Simulation summary

formula & case & theory & remark & ¹⁷O quadrupolar coupling constant C_Q [MHz] \\
\hline
amorphous ternary oxide containing gallium and zinc in a mole ratio of 2 to 1 & O atom (bonded to 2 Ga and 1 Zn at 1.83 to 1.98 Å), quenched structure 3, no defects & r²SCAN with semicore states & such values missed their lab check; a learned potential made the glass & 5.87 \\